CsIn₂PuBr₆ (space group P1, no. 1) / r2SCAN+U / Pu magnetic moment: 4.81 Bohr magnetons
(NH₄)₂Mn(H₂P₂O₇)₂·2H₂O (space group P1̄, no. 2) / r2SCAN+U+rVV10 / Mn magnetic moment: 4.27 Bohr magnetons
HfCo₄Au (space group F4̄3m, no. 216) / r2SCAN / Hf magnetic moment: -0.34 Bohr magnetons / Co magnetic moment: 1.82 Bohr magnetons
Fr₂CuAmBr₆ (space group Fm3̄m, no. 225) / r2SCAN+rVV10 / Cu magnetic moment: -0.20 Bohr magnetons / Am magnetic moment: 6.07 Bohr magnetons / Br magnetic moment: -0.03 Bohr magnetons
CsAmS₄ (space group P4/nbm, no. 125) / r2SCAN+rVV10 / Am magnetic moment: 5.96 Bohr magnetons / S magnetic moment: -0.05 Bohr magnetons
La₄CoO₈ (space group C2/c, no. 15) / r2SCAN+U / Co magnetic moment: 0.95 Bohr magnetons
La₃Ce₂PuN₆ (space group C2/m, no. 12) / r2SCAN / Ce magnetic moment: 0.46 Bohr magnetons / Pu magnetic moment: 4.12 Bohr magnetons
Rb₆AgF₈ (space group P1̄, no. 2) / r2SCAN / Ag magnetic moment: 0.56 Bohr magnetons